DFT results

At the r²SCAN level, a (0001)-oriented surface of CaIr3B2 in No. 191 shows a work function φ of 3.4 eV.
According to r²SCAN, a (201)-oriented surface of Sc4SeS3 in No. 65 has a work function φ of 2.7 eV.
According to r²SCAN, a (210)-oriented surface of VNiGe in No. 62 has a work function φ of 4.8 eV.
At the r²SCAN level, a (041)-oriented surface of Zr2ZnC in No. 63 shows a work function φ of 3.8 eV.
According to r²SCAN, a (211)-oriented surface of HfTiRu2 in No. 225 has a work function φ of 3.6 eV.
According to r²SCAN, the (3-2-11) surface of Ca2Pt12Si7 in P-3 has a work function φ of 4.6 eV.
According to r²SCAN, a (331)-oriented surface of C15 LaOs2 in No. 227 has a work function φ of 3.1 eV.
At the r²SCAN level, a (01-18)-oriented surface of Zr4C3N in No. 166 shows a work function φ of 3.3 eV.
At the PBEsol level, the (100) surface of Lu6Ni2Sn in Immm (no spin) shows a work function φ of 3.1 eV.
According to r²SCAN, a (10-1)-oriented surface of Li3CaGa2 in No. 12 has a work function φ of 2.9 eV.
At the r²SCAN level, the (12-32) surface of Li6AgCd2 in R-3m shows a work function φ of 3.1 eV.
According to r²SCAN, the (101) surface of TiIn in P4/mmm has a work function φ of 4.3 eV.
According to r²SCAN, the (112) surface of HfVGe in I4/mmm has a work function φ of 4.3 eV.
At the r²SCAN level, a (011)-oriented surface of Zr2Co2Zn in No. 71 shows a work function φ of 3.6 eV.
According to r²SCAN, a (211)-oriented surface of Nb3Al2 in No. 127 has a work function φ of 4.4 eV.
According to r2SCAN+rVV10, a (20-21)-oriented surface of NiAs-type cobalt monoarsenide has a work function φ of 4.9 eV.
According to r²SCAN, a (131)-oriented surface of Ti3SbN in No. 63 has a work function φ of 3.9 eV.
According to r²SCAN, the (0001) surface of Ti2In in P-3m1 has a work function φ of 3.7 eV.
At the r²SCAN level, a (111)-oriented surface of PdAu3 in No. 139 shows a work function φ of 5.1 eV.
According to r²SCAN, a (210)-oriented surface of MoMnP in No. 62 has a work function φ of 4.4 eV.
According to r²SCAN, a (10-1)-oriented surface of Bi4Mn3ScO12 in No. 5 has a work function φ of 3.7 eV.
At the r²SCAN level, a (10-17)-oriented surface of Zr2Nb2C3 in No. 166 shows a work function φ of 3.9 eV.
According to r²SCAN, the (210) surface of Mn2Ga3 in P4/m has a work function φ of 4.5 eV.
At the r²SCAN level, a (100)-oriented surface of Ti5AlSb2 in No. 140 shows a work function φ of 4.2 eV.